Formula  System  Theory  Remark  Oxygen K-edge absorption threshold shift ΔE relative to the same atom in the absence of the defect [eV]  O K-edge XAS centroid shift vs. the same atom in the defect-free structure [eV]
amorphous indium-gallium oxide (1:5 In:Ga)  O atom (neighbours Ga at 1.84 Å (which has 4 O), Ga at 1.89 Å (4 O), In at 2.20 Å (5 O); 2.44 Å from the defect) at an O vacancy (charge +2; the missing O was bonded to 3 Ga; nearest metals Ga at 2.1 Å, Ga at 2.6 Å, Ga at 2.7 Å, Ga at 3.1 Å and Ga at 3.4 Å)  LAK with a full core hole on r2SCAN geometries  such values missed their lab check; a learned potential made the glass; includes a lasting rearrangement of the glass  0.43  -0.45